Computed values

According to PET-OMAD-S (machine-learned potential), Al₂AsSb (space group R3m) has a min. optical phonon freq. at Γ (imag. as negative) of 58.94 1/cm.
At the r²SCAN level, CNNb₂ (space group P3m1) (remark: doubtful) shows an average Fermi velocity of 3.436 10⁵ m/s.
According to GGA-PBEsol, TiRu3O8 (space group P2/m) has a min. optical phonon freq. at Γ (imag. as negative) of -110.5 1/cm.
At the GGA-PBE level, CdHgTe₅Zn₃ (space group Cc) shows a m_e* of 0.04 mₑ.
According to PET-OMat-S+D3(BJ) (machine-learned potential), YSc2Ga3N6 (space group C2) (+1.5% biaxial strain in the (010) plane, other dimensions held) has a total energy per atom referenced to zero strain of 6.980 meV per atom and a mean in-plane stress σ_∥ (positive = tensile) of 6.517 GPa.
According to WC, Cs2SnI6 (space group Fm-3m) (-3% biaxial strain in the (001) plane, other dimensions held) (remark: without LO-TO splitting) has a highest-frequency Γ mode without LO–TO splitting of 173 1/cm.
At the MS2 level, HfTiZr2O8 (space group P-1) (-1.5% biaxial strain in the (001) plane) shows a theoretical minimum direct band gap of 2.858 eV.
At the GGA-PBE level, Bi₂Mg (space group Cmcm) shows a volume per atom of 28.9 Å^3/atom.
At the r²SCAN level, GaN₄Y₃ (space group R3̄m) shows an isotropic shear modulus μ (Hill approximation) of 68.60 GPa, a Young's modulus E in the Hill approximation of 182.2 GPa, a C11 of 301.3 GPa, a C12 of 139.4 GPa and a C13 of 90.62 GPa.
At the GGA-PBE level, Hf₃N₄Zr (space group Cmmm) ((001) in-plane biaxial strain of +1.5%, no out-of-plane cell relaxation) shows a theoretical bandgap of 0.00 eV.
According to GGA-PBEsol, Al₅As₆Ga (space group Pmm2) has a volume per atom of 22.9 Å^3/atom.
According to vdW-DF-cx, LiNaNbO₆Ta (space group R3) ((0001) plane strained biaxially by +1.5%) has a theoretical bandgap of 2.96 eV.
According to CHGNet 0.3.0 (machine-learned potential), Co₃Ni₃PdZn (space group P4mm) ((110) plane strained biaxially by -1.5%) has a total energy per atom referenced to zero strain of 2.431 meV per atom and a mean in-plane stress σ_∥ (positive = tensile) of -2.293 GPa.
At the GGA-PBEsol level, Li₂NbS₆Ta (space group R3̄) shows a volume per atom of 18.4 Å^3/atom.
At the r²SCAN level, NbO₅Ta (space group Pmm2) shows a m_e* of 0.71 mₑ.
According to GGA-PBE, VWN2 (space group R-3m) (at 20 GPa) (remark: doubtful) has a density of states N(E) averaged over approximately E_F ± 0.2 eV of 0.716 states/eV per atom and an average Fermi velocity of 3.854 10⁵ m/s.
At the GGA-PBEsol level, NiSi₄Ti₃ (space group Pm) (ε = +1.5% along [010], all other strain components zero) shows a density of states N(E) averaged over approximately E_F ± 0.2 eV of 0.485 states/eV per atom.
At the vdW-DF level, Cl₄Ge₃P₄Zn₃ (space group Imm2) shows a hole effective mass (harmonic mean over directions) of 0.537 mₑ.
According to HSEsol, an ultrathin sheet of HfMoSe₂Te₂ (remark: doubtful: differences from other cells or methods may come from unequal k-meshes, smearings or other settings) has a total magnetic moment per atom of 0.29 μB per atom.
At the GGA-PBE level, CGe₄PbSi₄ (space group R3m) (under 6 GPa) shows a density of states N(E) averaged over approximately E_F ± 0.2 eV of 0.235 states/eV per atom.
According to GGA-PBE, wurtzite copper monoiodide (ε = +1.6% along [0001], all other strain components zero) has an average nearest-neighbour interatomic distance of 2.646 Å, a min. I–1NN distance of 2.646 Å and a d_max from I to its first coordination shell of 2.653 Å.
At the GGA-PBEsol level, MoV3Se8 (space group C2/m) shows a total magnetic moment per atom of 0.28 μB per atom.
According to DFT-LDA, AsBiGeHg (space group R3m) (remark: doubtful: it includes the strain energy of another functional's geometry) has an enthalpy of formation of 0.28 eV atom⁻¹.
According to GGA-PBEsol, CaFeLa₂O₆ (space group R3̄) (ε_[0001] = -0.5%, uniaxial) has a total magnetic moment per atom of 0.20 μB per atom.